First-principles data

According to r2SCAN meta-GGA, interstitial C (C_i) in hexagonal TaNi6Al in P63/mmc, no. 194 has an interstitial carbon binding energy of -1.69 eV, an effective volume of one added carbon atom of 8.9 Å^3 and a change in total magnetization of the cell upon insertion of one C atom of 0.00 Bohr magnetons.